Simulation summary

Hf4GePN2 (space group P-6m2, No. 187), (11-20) slab, 6.6 Å thick film
functional: DFT-HSE06
work function: 3.72 eV